Calculated properties

- Y2O2Se in I4/mmm, (105) surface: r²SCAN+rVV10 surface energy per unit area 1.11 J m-2
- Li$_4$SbN$_3$ in Ibca, #73, (123) face: r2SCAN meta-GGA surface energy per unit area 1.22 J m-2
- L21 ScAu$_2$In, (331) face: r2SCAN meta-GGA surface energy per unit area 1.09 J m-2
- YNb$_2$Al$_4$ in I4/mmm, #139, (112) face: r2SCAN meta-GGA surface energy per unit area 1.80 J m-2
- ScTiO3 in R-3, (01-12) surface: r2SCAN meta-GGA surface energy per unit area 1.26 J m-2
- FeRu3 in Pm-3m, (110) surface: r2SCAN meta-GGA surface energy per unit area 2.77 J m-2
- hexagonal-diamond germanium in P6$_3$/mmc, #194, (10$\bar{1}$2) face: r2SCAN meta-GGA surface energy per unit area 1.16 J m-2; vs observed: Ge (Fd-3m): surface energy 1.06 J/m² ({111} implied)
- MnCo$_3$ in Immm, #71, (011) face: r2SCAN meta-GGA surface energy per unit area 2.52 J m-2
- arsenic triselenide (As$_2$Se$_3$) in C2/m, #12, (10$\bar{1}$) face: r²SCAN+D4 (remark: perhaps lowered by a distortion) surface energy per unit area 0.18 J m-2
- ZnCoSe$_2$ in P$\bar{4}$m2, #115, (110) face: r²SCAN+rVV10 (remark: may be polar) surface energy per unit area 1.14 J m-2
- CuNiO$_3$ in R$\bar{3}$, #148, (11$\bar{2}$0) face: r2SCAN meta-GGA surface energy per unit area 1.32 J m-2
- KSrBe$_2$(BO$_3$)$_2$F in P6$_3$/m, #176, (0001) face: r2SCAN meta-GGA surface energy per unit area 0.38 J m-2
- FeWN2 in P63/mmc, (10-10) surface: r2SCAN meta-GGA surface energy per unit area 2.60 J m-2
- LTT La$_2$NiO$_4$, (100) face: r²SCAN+U surface energy per unit area 1.10 J m-2
- MnFeB in Cmcm, #63, (170) face: r2SCAN meta-GGA surface energy per unit area 2.53 J m-2
- PrMn$_2$GeSi in I4mm, #107, (104) face: r2SCAN meta-GGA surface energy per unit area 1.28 J m-2
- Mg2AsBr in I-42d, tetragonal, (101) surface plane: r2SCAN meta-GGA (remark: perhaps lowered by a distortion) surface energy per unit area 0.48 J m-2
- Cs$_4$(CN)Br$_3$ in Aem2, #39, (010) face: r2SCAN meta-GGA surface energy per unit area 0.20 J m-2
- Ti$_4$N in Cmmm, #65, (110) face: r2SCAN meta-GGA surface energy per unit area 2.19 J m-2
- 3R-copper gallium oxide, (01$\bar{1}$2) face: r2SCAN meta-GGA surface energy per unit area 0.86 J m-2
- GaTi2SbO8 in Immm, (010) surface: r2SCAN meta-GGA surface energy per unit area 1.08 J m-2
- Li$_2$Fe$_2$Ru$_2$O$_9$ in Pbcn, #60, (101) face: r2SCAN meta-GGA surface energy per unit area 1.09 J m-2
- Mn3CoNi2 in C2/m, (010) surface: r2SCAN meta-GGA surface energy per unit area 2.05 J m-2
- Ca$_3$Bi$_2$O in Cmcm, #63, (130) face: r²SCAN+rVV10 surface energy per unit area 0.70 J m-2
- B2 AuZn, (111) face: r2SCAN meta-GGA surface energy per unit area 0.95 J m-2
- C$_5$H$_4$ in P2$_1$/m, #11, (10$\bar{2}$) face: r²SCAN+rVV10 surface energy per unit area 0.17 J m-2
- Re$_3$Fe$_4$Pd in P$\bar{6}$m2, #187, (10$\bar{1}$0) face: r2SCAN meta-GGA surface energy per unit area 2.37 J m-2
- CsFeTe$_2$ in I$\bar{4}$m2, #119, (114) face: r²SCAN+rVV10 (remark: may be polar) surface energy per unit area 0.41 J m-2
- Cr$_3$Ta$_7$O$_{19}$ in Pm, #6, (010) face: r2SCAN meta-GGA (remark: may be polar) surface energy per unit area 0.88 J m-2
- LiLaGe in P6$_3$mc, #186, (20$\bar{2}$1) face: r2SCAN meta-GGA (remark: perhaps lowered by a distortion) surface energy per unit area 0.97 J m-2
- cadmium telluride (CdTe) in Pbca, #61, (100) face: r2SCAN meta-GGA surface energy per unit area 0.17 J m-2
- K$_2$Sn$_2$Se$_3$ in Pmmn, #59, (010) face: r²SCAN+rVV10 surface energy per unit area 0.16 J m-2